DFT results

The random-alloy phase of ZnSn0.375Si0.625As2 in No. 122 was studied in HSE, where its theoretical band gap bowing parameter equals 0.48 eV.